Computed values

crystal & symmetry & system & method & theoretical energy band gap [eV] \\
\hline
Ba1 Ni1 Sn3 & I4mm, No. 107 & (001)-plane biaxial strain: -1% & PBEsol+DMFT & 0.00 \\
calcium dioxide (CaO2) & Cmcm, No. 63 & (001)-plane biaxial strain: -1.5% & HSEsol & 4.42 \\
half-Heusler ZrRhSb & - & (110)-plane biaxial strain: +0.5% & PBEsol & 1.17 \\
As1 S3 Y4 & I4/mmm, No. 139 & at the lattice parameters of Y4SbS3 & PBEsol & 0.00 \\
La1 Ru2 Sb2 & I4/mmm, No. 139 & - & HSE06 & 0.00 \\
Ga2 Mg1 Sr1 Zn1 & I-4m2, No. 119 & at a pressure of 1 GPa & vdW-DF3-opt1 & 0.00 \\
Rb2Pb2STe2 & C2/m & - & PBE0 & 2.05 \\
Mo1 O4 Sn1 & P2_13, No. 198 & biaxially strained by +3% in the (001) plane, cell otherwise fixed & r2SCAN & 3.31 \\